Simulation summary

* diffusion of the Ni self-interstitial along the Σ5 (310)[001] symmetric tilt grain boundary in fluorite NiSi2: DFT (PBEsol) (remark: not checked against measurements; the defect's lowest form includes an antisite, and might come apart) E_segr vs the same defect in bulk NiSi2 (<0 = bound) -1.56 eV
* TaC [Fm-3m, no. 225], Ag in solid solution, chemical potentials bounded by the elemental phases or spontaneous vacancy formation, competing compounds not considered: optB86b-vdW on r2SCAN geometries (remark: not checked against measurements) Ta-rich equilibrium activation enthalpy of interstitial diffusion, with its most stable site as the zero of energy 8.35 eV, C-rich equilibrium activation enthalpy of interstitial diffusion, with its most stable site as the zero of energy 8.94 eV
* beta-Si3N4 [P63/m], Fe on Si's site, charge -2, spin 2, about Cs symmetry, nucleus: Si with 4 N at 1.66 to 1.76 Å, 3.14 Å from the atom with the most spin, mean of 2 alike: PBEsol on HSE06 geometries (remark: the isotropic part lacks core polarization) isotropic hyperfine constant a(²⁹Si) -4.74 MHz, anisotropic HF interaction constant b for ²⁹Si (defined by A∥ = a + 2b) -0.46 MHz
* cleavage of the CH3CHF–H bond in gas-phase C2H5F, parent molecule: fluoroethane: r2SCAN-D4//ωB97X-D3(BJ) (remark: not checked against measurements) bond strength (BDE, 0 K) 3.94 eV
* a-InGaZnO (In:Ga:Zn = 4:2:3), O atom (bonded to 1 In and 2 Zn; 2.86 Å from the defect) at an O vacancy holding two H (charge 0; as two H on metals; the missing O was bonded to 3 In; nearest metals In at 2.0 Å, In at 2.2 Å, In at 2.3 Å, Ga at 3.0 Å and Zn at 3.1 Å): LAK on r2SCAN geometries (remark: such values missed their lab check; a learned potential made the glass) C_Q(¹⁷O) 4.05 MHz
* the gas-phase reaction Co(tmeda)Cl2 → CoCl2 + tmeda, tmeda: tetramethylethylenediamine: ωB97M-V//PBE0-D3(BJ) (remark: not checked against measurements; unsure, as CCSD(T) disagrees) enthalpy of reaction at 298 K 213.7 kJ/mol
* amorphous indium gallium oxide with an atomic In:Ga ratio of 1:2, 13 O atoms (those within 4 Å of the defect) at interstitial H (charge -1; as H on metal; nearest metals Ga at 1.8 Å, In at 1.9 Å, In at 2.7 Å, Ga at 2.9 Å and Ga at 3.4 Å): r2SCAN meta-GGA (remark: not checked against measurements; a learned potential made the glass; usually not the lowest form at this charge; without the cell's charged background, about 0.2 eV higher per unit of positive charge) mean O 1s binding energy shift in the initial-state approximation, relative to the same atoms without the defect -0.11 eV
* one Cu atom on free-standing graphene with a four-atom hole (one C and its three neighbours) whose 6 rim atoms each carry one H: r2SCAN+rVV10 (remark: not checked against measurements) permeation barrier across the sheet, referenced to the landing site 0.99 eV
* Si, H-Au pair (H_i–Au_Si), N↑ − N↓ equivalent to 2 μB at q = 0 and 1 μB at q = -1: DD-r2SCAN (remark: the spin is unsure) acceptor ionization energy (0/-1) 0.63 eV, (0/-1) level's depth below the conduction band minimum 0.52 eV
* GaN [P6_3mc, no. 186], tellurium on the nitrogen site at the (10-10) inversion domain boundary (IDB*), charge state +1: r2SCAN meta-GGA QTAIM charge of Te in the site adjacent to the fault plane -0.71 e, nearest-neighbour distance of Te at the site closest to the fault plane 2.404 Å, net atomic charge of Te from Bader analysis, far from the fault -0.68 e, shortest interatomic distance to Te at a site far from the fault 2.42 Å
* pseudomorphic Fe on fcc Co(100), 1 monolayer: r2SCAN+rVV10 surface work function 4.99 eV, shortest distance between the first layer and substrate Co atoms 2.53 Å, Bader charge q per atom, first atomic layer 0.09 e, size of the outermost atomic layer's Hirshfeld spin moment, per atom 2.93 Bohr magnetons, d-band center (ε_d) of the topmost layer relative to E_F -1.22 eV
* CO2* dissociation to CO* + O* over O-precovered (7.3 nm⁻²), Si-terminated tetragonal MoSi2(112), periodic surface cell of 1.24 square nanometres: harmonic transition-state theory on rev-vdW-DF2 (remark: this method missed its lab check on clean surfaces' barriers; the surface itself rearranges; the layer rearranges into a lower form than its reference; the layer has a lower arrangement that the search missed; counts from the reactant's rearranged layer; the top may be too high, as its layer is in a higher form than the reactant's; may include a further rebuilding of the surface; only an estimate, as no saddle converged) log10 of the forward rate constant in s⁻¹ at 200 °C 2.2, log10 of the forward rate constant in s⁻¹ at 300 °C 4.1, log10 of the forward rate constant in s⁻¹ at 400 °C 5.4, log10 of the reverse rate constant in s⁻¹ at 300 °C, per site at unit coverages -3.2
* on Mo(110), the step Mo(cyclo-CCHCHCHCHCH)(CO)3(a) → Mo(CO)3(a) + cyclo-CCHCHCHCHCH(a): RPBE//rev-vdW-DF2 (remark: this method puts whole depositions too far uphill) energy change of the surface reaction, each species adsorbed on its own -0.20 eV
* cleavage of the Si–N bond of the silicon nitride cluster model Si(NHSiH3)F2-NHSiH3 by HF in aqueous solution, 3 added explicit waters, c(etchant) = 1 mol/L, along the associative path: ωB97M-V/C-PCM//B3LYP-D4 (remark: this method missed its lab check; ωB97M-V's Si-N barriers are far below those from measured etch rates) ΔG‡ at 25 °C (maximum rise in G from the reactants or any prior minimum) 48.0 kJ/mol, log₁₀(k_TST/s⁻¹) per bond (25 °C, [etchant] = 1 M) 4.4
* amorphous InGaZnO4 of low density (5.53 g/cm³), Zn atom (bonded to 3 O; to 4 O without the defect; 2.13 Å from the defect) at an O vacancy (charge +2; the missing O was bonded to 2 Ga and 3 Zn; nearest metals Zn at 2.1 Å, Ga at 2.2 Å, Zn at 2.4 Å, Zn at 2.4 Å and Ga at 2.8 Å): LAK on r2SCAN geometries (remark: such values missed their lab check; a learned potential made the glass; includes a lasting rearrangement of the glass) ⁶⁷Zn NMR quadrupolar coupling parameter C_Q 49.0 MHz
* α-Al2O3(0001), hydroxylated, 15.3 bridging OH groups/nm², reaction O-H* + O-AlMe2* → (O)2AlMe* + CH4 (later ligand exchange; following O-H* + AlMe3 → O-AlMe2* + CH4; the grafted Al is bonded to one O and one OH of the surface), 1.37 nm² simulation cell: r2SCAN+rVV10 d(H–C) at the TS (bond formed) 1.45 Å, d(Al–O) at the TS (bond formed) 2.04 Å, transition-state interatomic distance of the O–H bond broken in the reaction 1.17 Å, transition-state interatomic distance of the Al–C bond broken in the reaction 2.21 Å, lower bound on the size of the imaginary frequency along the reaction coordinate at the TS 995 cm^-1
* single Ag adatom on a 1.5% biaxially compressed Ag(111) surface: RPBE (remark: the same calculation in r2SCAN+rVV10 missed its lab check on metal adatoms) E_ads (vs. isolated atom, negative = bound) -1.479 eV
* SiCl2N(C(CH3)(NCH(CH3)2))(CH(CH3)2) adsorbed on Co/Si-terminated CoSi(100): optB88-vdW//rev-vdW-DF2 (remark: the same calculation in rev-vdW-DF2 missed its lab check) E_form relative to CH4, NH3, SiH4, HCl and H2 gases 1.94 eV
* Σ21 (4-21)[11-2] symmetric tilt grain boundary in bcc Nb: LAK + Landauer transport (remark: the same calculation in r2SCAN missed its lab check) resistance-area product 0.600 fΩ m², average electron reflection coefficient 52.9 %, conductance per area from the Landauer formula 0.8805 ×10¹⁵ S/m²
* RhCl(CO)2 + O → RhCl(CO) + CO2 reaction with all species adsorbed on Rh(211): harmonic transition-state theory on r2SCAN+rVV10//rev-vdW-DF2 (remark: the same calculation in rev-vdW-DF2 missed its lab check on barriers; the saddle is only one stage's, and another may be higher; DFT didn't follow the whole path; the slab's lower magnetic state isn't used) log10 of the forward reaction rate per site in s⁻¹ at unit coverages and 200 °C -0.4, log10 of the forward reaction rate per site in s⁻¹ at unit coverages and 300 °C 1.9, log10 of the forward reaction rate per site in s⁻¹ at unit coverages and 400 °C 3.6, log10 of the reverse rate constant in s⁻¹ at 300 °C, per site at unit coverages 3.0
* pristine Cu(111), C atom (bonded to N and 2 C; C-N 1.37 Å, C-C 1.40 to 1.41 Å) of intact adsorbed benzotriazole, surface coverage 1.14 nm⁻²: PBEsol ΔSCF on r2SCAN+rVV10 geometries (remark: not checked against measurements) core-level C 1s binding-energy shift (relative to C bonded to N and 2 C in gaseous benzotriazole, 1.38, 1.40 and 1.41 Å from its heavy neighbours, after adding the adsorbate-free surface's work function) -0.54 eV
* H2* dissociation to 2 H* on Ir(111) pre-covered with 7.8 F atoms/nm², periodic surface cell of 1.03 square nanometres: r2SCAN+rVV10//rev-vdW-DF2 (remark: the same calculation in rev-vdW-DF2 missed its lab check on clean surfaces' barriers) transition-state energy relative to the separately adsorbed products 0.24 eV, transition-state energy relative to the gas-phase reactant -0.90 eV
* silver cluster (n = 5) on a monolayer WSe2 support, minimum-energy configuration found, non-reacted with the surface: rev-vdW-DF2 (remark: the same calculation in r2SCAN+rVV10 missed its lab check; the flat form isn't level) energy released per atom when isolated adatoms aggregate into the cluster (positive if exothermic) 0.96 eV, ΔE for detaching one adatom to infinite separation on the surface 1.26 eV, formation energy per atom with respect to bulk metal 1.22 eV, E_b = (E_slab + n E_atom − E_cluster/slab)/n 1.55 eV, energy cost of dividing into two surface-bound clusters with 3 and 2 atoms 1.42 eV
* amorphous SiO_x network with stoichiometry x = 1.75 (represented by Si40O70), reaction Si-Si + H2O → Si-OH + H-Si of one molecule with one Si-Si bond, at one 2.32 Å bond picked for a low transition state and as typical, with the attacked Si bonded to 3 O and 1 Si, and the leaving Si to 3 O and 1 Si at angles of 103°, 111° and 119° to the bond: PBE0-D3(BJ) on r2SCAN+rVV10 geometries (remark: the same calculation in r2SCAN+rVV10 missed its lab check on reaction energies; the glass is a bond-switching model; other bonds change too) reaction energy relative to the gas-phase molecule and the pristine glass (negative = exothermic) -0.27 eV
* Ce-doped tetragonal HfO2 (P42/nmc) with 12.5% of the cation sites substituted, zero stress, one Hf28Ce4O64 special quasirandom structure (SQS): DFT (PBEsol) (remark: the tetragonal cell is distorted, and is tetragonal only on average) shortest axis of the pseudocubic unit cell 5.125 Å, intermediate pseudocubic lattice constant 5.131 Å, longest edge of the pseudocubic cell 5.156 Å
* gas-phase dissociation SeMe → Se + CH3: CCSD(T)//ωB97X-D3(BJ) (remark: not checked against measurements) bond strength (BDE, 0 K) 2.61 eV
* dissociation of adsorbed cyclo[CH(CH2CH3)CH2CH2CH2CH2] into cyclo[C(CH2CH3)CH2CH2CH2CH2]* and H* on Al/Co-terminated CoAl(110): harmonic transition-state theory on RPBE//rev-vdW-DF2 (remark: the reactant is unbound in this method, so this means little) log10 of the forward rate constant in s⁻¹ at 200 °C -0.1, log10 of the forward rate constant in s⁻¹ at 300 °C 2.1, log10 of the forward rate constant in s⁻¹ at 400 °C 3.7
* polar orthorhombic (Pca21) Hf0.5Zr0.5O2, clamped to the polar phase's (001) plane at +2% biaxial strain, in its own lowest orientation, one quasi-random Hf16Zr16O64 cell: DFT (PBEsol) (remark: not checked against measurements) shortest axis of the pseudocubic unit cell 4.972 Å, intermediate pseudocubic lattice constant 5.135 Å, longest edge of the pseudocubic cell 5.347 Å
* otherwise H-covered 4H-SiC(11-20), reaction NH3(g) → NH2* + H* (dissociative adsorption; NH2 goes to the Si atom and H to the C atom) at two bonded surface atoms (bare Si and bare C), 1.07 nm² cell: transition-state theory on HSE06-D3(BJ)//r2SCAN+rVV10 (remark: r2SCAN+rVV10 missed its lab check on barriers) common logarithm of the rate constant in s⁻¹ for the adsorbed reactant to cross the barrier at 1100 °C 11.2, common logarithm of the rate constant in s⁻¹ for the adsorbed reactant to cross the barrier at 1350 °C 11.5, common logarithm of the rate constant in s⁻¹ for the adsorbed reactant to cross the barrier at 1600 °C 11.7
* aqueous cleavage of the Si-O bond of Si(CH3)2(OSi(CH3)3)-OSi(CH3)3 by OH⁻, 3 added explicit waters, c(etchant) = 1 mol/L, along the associative path: ωB97M-V/C-PCM//B3LYP-D4 (remark: this method missed its lab check) ΔG‡ at 25 °C (maximum rise in G from the reactants or any prior minimum) 89.0 kJ/mol, log₁₀(k_TST/s⁻¹) per bond (25 °C, [etchant] = 1 M) -2.8
* bare NiAl(110), surface Ni atom (bonded to 6 Al and 3 Ni, and to S of the adsorbate; 0.2 Å below the adsorbate-free surface's top heavy atom; one of 2 alike) beside reacted SF4 (split into S (on Al and Ni), 2 × F (on Al and Ni) and 2 × F (on Al)), coverage 1.08 per nm²: RPBE ΔSCF on r2SCAN+rVV10 geometries (remark: its lab check passed, but had no case like this; other products may be lower) Ni 2p3/2 BE (vs. E_F, one-point calibration to experiment) 852.67 eV, XPS chemical shift of Ni 2p3/2 from the substrate component -0.20 eV
* amorphous indium gallium oxide with an atomic In:Ga ratio of 1:1, Ga atom (bonded to 4 O; 3.70 Å from the defect) at interstitial H (charge -1; as H on metal; nearest metals Ga at 1.7 Å, In at 2.0 Å, Ga at 2.7 Å, In at 3.3 Å and In at 3.3 Å): r2SCAN meta-GGA (remark: not checked against measurements; a learned potential made the glass; usually not the lowest form at this charge; without the cell's charged background, about 0.2 eV higher per unit of positive charge; with the core hole its sign may differ) Ga 1s binding energy shift in the initial-state approximation, relative to the Ga mean in the pristine film 0.11 eV, defect-induced initial-state shift in the Ga 1s binding energy of the same atom -0.01 eV